Simulation summary

Formula & Symmetry & System & Theory & Remark & Surface energy [J/m2] \\
\hline
Pt2Bi5 & C2/c & (100) surface & r2SCAN+rVV10 & - & 0.66 \\
As2Ga2Mg & No. 166 & (10-14) surface plane & DFT (r2SCAN) & - & 0.51 \\
BeSO4 & I-4 & (112) surface & DFT (r2SCAN) & - & 0.61 \\
L12 Ag3Au & No. 221 & (2 2 1) surface plane & DFT (r2SCAN) & - & 1.03 \\
ZrRhSb & F-43m & (111) surface & DFT (r2SCAN) & may be polar & 1.87 \\
OsTa3W2 & No. 65 & (0 1 0) surface plane & DFT (r2SCAN) & - & 3.13 \\
InLiO4Pb & No. 95 & (1 0 3) surface plane & r2SCAN+rVV10 & may be polar & 1.24 \\
Ni7Pd & No. 225 & (1 1 0) surface plane & DFT (r2SCAN) & - & 2.26 \\